Simulation summary

a near-interfacial C DB (three back bonds to Si) with added H in model 2 of a stack of SiO₂ on {0001}-oriented 4H-SiC (d = 0.9 Å into 4H-SiC, interface 2: SiO₂/C-face 4H-SiC(0001̄)) was studied in HSE06 (remark: one site in one model; a lower structure may be missing; this method missed its lab check), where its passivation reaction energy (negative if exothermic) exchanging atoms with H2 molecules (Fermi level at mid-gap of 4H-SiC) equals -2.26 eV.